With SevenNet-l3i5 (machine-learned potential), we obtain for a freestanding sheet of ordered PtSe1.25S0.75 (remark: doubtful: the cell and its end members may not have kept one structure) a ΔE_mix vs. isostructural 2D PtS2 and 2D PtSe2 of 3.480 meV per atom. Calculations on a freestanding sheet of PtSSe with GGA-PBE (remark: doubtful: it includes the strain energy of another functional's geometry) yield a ΔE_mix vs. isostructural 2D PtS2 and 2D PtSe2 of 3.487 meV per atom. Calculations on a sheet of Pt2Se3S with GGA-PBEsol (remark: doubtful: the cell and its end members may not have kept one structure) yield a ΔE_mix vs. isostructural 2D PtS2 and 2D PtSe2 of 3.203 meV per atom. With GGA-PBEsol, we obtain for a freestanding sheet of ordered PtSe0.5S1.5 (remark: doubtful: the cell and its end members may not have kept one structure) a ΔE_mix vs. isostructural 2D PtS2 and 2D PtSe2 of 6.344 meV per atom.